Computed values

With GGA-PBE, we obtain for the (100) surface of Cu2Sb-type MnAlGe [P4/nmm, tetragonal] (9.7 Å thick film) a mean density of states in a window of roughly ±0.2 eV centred on EF of 0.537 states/eV per atom, a spin polarization ratio near the Fermi energy of -11.46 % and a maximum local spin moment of 2.697 μ_B.